Q: What does PBEsol give for Ni_Si in 4H-silicon carbide (4H, Si(h) site, charge state -2, 2 unpaired electrons) (remark: from a small supercell, whose images affect the defect strongly; the force constants are rough; sensitive to a small gap between the defect's levels)?
A: The Ni–C bond-stretching force constant (4 nearest C neighbours) is 6.7 eV/Å².